interstitial Ru in amorphous As2Se3, defect charge +2, energetically preferred site of each cell, arithmetic mean over cells by DFT (r2SCAN) (remark: this method missed its lab check; a learned potential made the glass; the guest binds to a flaw of the glass in some cells) → nearest-neighbour distance from Ru 2.41 Å
cubic zinc-blende AlN with 4.17% of the cations substituted by B and 4.17% by Gd, unstressed, disorder represented by a single Al44B2Gd2N48 quasirandom cell by r2SCAN+rVV10 → volume per cation 20.94 Å3
ZrSi2 (Cmcm), interstitial N next to a vacancy of Si, vacancy on the 4c Si site whose nearest neighbor is Si at 2.39 Å, in a hole beside the vacant site by DFT-PBEsol (remark: not checked against measurements) → formation energy relative to that of off-center N on Si's site, at the 4c Si site whose nearest neighbor is Si at 2.39 Å -0.09 eV, defect formation energy relative to the lowest-energy N site at the Zr-rich limit where a native defect becomes spontaneous 0.00 eV, defect formation energy relative to the lowest-energy N site at the Si-rich limit where a native defect becomes spontaneous 2.37 eV, formation energy relative to the most stable N site, at the midpoint of the chemical potential range 0.13 eV
tetragonal niobium arsenide (I41md, tetragonal), freestanding 0.68 nm (112) film, 6 atomic planes, different top and bottom terminations (top: Nb), ordered array of 3.2 Cl adatoms per nm² on the upper surface by DFT (r2SCAN) (remark: not checked against measurements; magnetic here, unlike the bulk, perhaps spuriously) → adsorption energy per Cl atom relative to ½ Cl2 (negative = bound, no ZPE) -3.27 eV
Os (P63/mmc), dissolved Nb by DFT (r2SCAN) (remark: this method missed its lab check on differences between solutes) → Q_vac (equilibrium, from the most stable site) 6.27 eV
clean GaN(10-10) surface, ordered monolayer of the carboxylic acid C13H26O2 (R-COOH → RCOO* + H*, R = dodecyl, H* on a surface anion) by rev-vdW-DF2 (remark: this kind of calculation missed its lab check) → surface density that minimises the energy per adsorbed molecule (2.43, 3.04 and 4.06 compared) 3.04 molecules/nm²
(000-1) face of 4H-SiC with one hydrogen atom bonded to every surface carbon atom, etch step (*Si)3CH + NF2(g) → (*Si)3C• + NHF2(g) (NF2• taking H), 0.98 nm² surface cell by HSE06-D3(BJ)//r2SCAN+rVV10 (remark: on the hexagonally stacked one of this polytype's two terraces) → vacuum-aligned lowest unoccupied level of the product slab, free of gaseous products -2.72 eV
gas-phase reaction GeCl4 + CH3CH2OH → GeCl3OCH2CH3 + HCl by transition-state theory with Eckart tunneling on PBE0-D3(BJ)//ωB97X-D3(BJ) (remark: the same calculation in ωB97M-V missed its lab check on rates) → log10(k_∞/cm³ molecule⁻¹ s⁻¹) at 100 °C -23.0, log10(k_∞/cm³ molecule⁻¹ s⁻¹) at 200 °C -21.2, log10(k_∞/cm³ molecule⁻¹ s⁻¹) at 300 °C -20.0, log10(k_∞/cm³ molecule⁻¹ s⁻¹) at 400 °C -19.2
amorphous In-Zn oxide (In:Zn = 1:5), Zn atom (bonded to 4 O; 3.67 Å from the defect) at an O vacancy (charge 0; the missing O was bonded to 4 Zn; nearest metals Zn at 1.6 Å, Zn at 1.7 Å, Zn at 1.8 Å, Zn at 2.5 Å and In at 3.0 Å) by LAK on r2SCAN geometries (remark: such values missed their lab check; a learned potential made the glass; it may ionize in a larger cell) → electric quadrupole interaction constant C_Q(⁶⁷Zn) 14.9 MHz
dissociation of adsorbed CH3CH2OH into CH3CH2O* and H* on Ir(111) bearing 1.9 hexafluoroacetylacetonate per nm², 1.61 nm² cell, hfac: hexafluoroacetylacetonate by RPBE//rev-vdW-DF2 (remark: the reactant is unbound in this method, so this means little) → reaction barrier measured from the adsorbed reactant 0.65 eV
the reaction Zr(cyclo[C(CH3)CHCCHCH])(CH3O)(MeCp)(CH3)* → Zr(CH3O)(MeCp)(CH3)* + cyclo[C(CH3)CHCCHCH]* on Al-terminated D023-ZrAl3(110) by r2SCAN+rVV10//rev-vdW-DF2 (remark: this method puts whole depositions too far uphill) → ΔE_rxn (species adsorbed separately) -0.04 eV
C-type yttria, Hf_Y-Hf_Y, charge -1, spin 1/2, on the Y site with 6 O at a mean 2.28 Å and the Y site with 6 O at a mean 2.28 Å, about C1 symmetry, nucleus: Hf with 6 O at 2.01 to 2.20 Å, part of the defect, 3.45 Å from the atom with the most spin by PBEsol on HSE06 geometries (remark: hardly checked against measurements for such a metal; the isotropic part lacks core polarization) → Hf-177 isotropic HFCC 4.40 MHz, axial part (A∥ − A_iso)/2 of the ¹⁷⁷Hf hyperfine tensor 0.12 MHz